Calculated properties

DD-PBE0 on HSE06 geometries run on wurtzite gallium nitride [P63mc], iron-beryllium pair (Fe_Ga–Be_i), charge +2, spin 5/2, about Cs symmetry, nucleus: Ga with 4 N at 1.94 to 1.96 Å, 3.19 Å from the atom with the most spin, mean of 2 alike finished: nuclear quadrupole coupling constant (NQCC) of gallium-69 = 5.65 MHz, Voronoi spin population of the atom = 0.010 electrons